Task: estimate the r²SCAN result for PaPSe [#139].
Answer: formation energy -1.39 eV/atom

Q: What does r2SCAN+U give for PuRb$_2$Cs$_3$O$_6$ [#12]?
A: The formation energy is -2.04 eV/atom.

Q: What does r²SCAN give for Pt$_2$PdSe$_4$ [#227]?
A: The formation energy is -0.40 eV/atom.

Task: estimate the r2SCAN+rVV10 result for CsKHfS3 [C2/c].
Answer: formation energy -1.74 eV/atom

Task: estimate the r²SCAN result for Al$_5$Mn$_2$Ti [#139].
Answer: formation energy -0.39 eV/atom

Q: What does r²SCAN give for BaSrH2Cl2 [P4mm]?
A: The formation energy is -1.83 eV/atom.

Q: What does r²SCAN give for Ti$_2$AgS$_4$ [#227]?
A: The formation energy is -1.26 eV/atom.

Task: estimate the r²SCAN result for Pt$_{12}$Pd$_3$Ir [#123].
Answer: formation energy 0.00 eV/atom

Q: What does r2SCAN+rVV10 give for C$_{13}$H$_{17}$NO$_3$S$_3$ [#2]?
A: The formation energy is -0.21 eV/atom.

Task: estimate the r²SCAN result for AlAg$_3$Y [#11].
Answer: formation energy -0.24 eV/atom

Q: What does r²SCAN give for AlIn$_2$Mg$_5$ [#139]?
A: The formation energy is -0.06 eV/atom.

Task: estimate the r²SCAN result for Pd2AgSi4 [R-3m].
Answer: formation energy -0.07 eV/atom

Task: estimate the r²SCAN result for AgSeO4 [P-1, #2].
Answer: formation energy -0.47 eV/atom

Q: What does r²SCAN give for AlZn$_4$Sr$_2$Si$_3$ [#115]?
A: The formation energy is -0.35 eV/atom.

Q: What does r²SCAN give for TaTiB [#63]?
A: The formation energy is -0.54 eV/atom.

Q: What does r²SCAN give for Ta2Fe3Al [P63/mmc]?
A: The formation energy is -0.24 eV/atom.

Q: What does r²SCAN give for IrCoYB$_2$ [#119]?
A: The formation energy is -0.65 eV/atom.

Task: estimate the r²SCAN result for NiSn6Bi [C2/m].
Answer: formation energy 0.09 eV/atom

Task: estimate the r²SCAN result for Mo$_4$Nb$_2$Si$_5$ [#72].
Answer: formation energy -0.50 eV/atom

Task: estimate the r²SCAN result for AgPt$_6$Sb [#225].
Answer: formation energy -0.12 eV/atom

Task: estimate the r2SCAN+rVV10 result for C$_{17}$H$_{13}$F$_3$N$_2$O$_3$S [#2].
Answer: formation energy -0.22 eV/atom

Q: What does r²SCAN give for ordered K$_{0.5}$Li$_{0.5}$BeAs [#164]?
A: The formation energy is -0.55 eV/atom.

Task: estimate the r²SCAN result for PuU$_2$Ca$_3$N$_6$ [#12].
Answer: formation energy -1.54 eV/atom

Q: What does r²SCAN give for Hf5AlPb2 [I4/mcm]?
A: The formation energy is -0.26 eV/atom.

Task: estimate the r2SCAN+rVV10 result for C$_{20}$H$_{19}$Br [#7].
Answer: formation energy -0.01 eV/atom

Task: estimate the r²SCAN result for MnY3Na4S8 [R-3m, #166].
Answer: formation energy -1.85 eV/atom

Task: estimate the r²SCAN result for LiBi(CO3)2 [R-3].
Answer: formation energy -1.61 eV/atom

Task: estimate the r²SCAN result for CuScF5 [C2/c].
Answer: formation energy -3.18 eV/atom

Task: estimate the r²SCAN result for TaBi$_2$LiS$_6$ [#146].
Answer: formation energy -0.80 eV/atom

Task: estimate the r2SCAN+rVV10 result for SnCdTlCl$_5$ [#15].
Answer: formation energy -1.22 eV/atom

Task: estimate the r²SCAN result for AuRu$_2$Y$_4$ [#166].
Answer: formation energy -0.46 eV/atom

Q: What does r2SCAN+U give for PuK$_3$I$_6$ [#14]?
A: The formation energy is -1.63 eV/atom.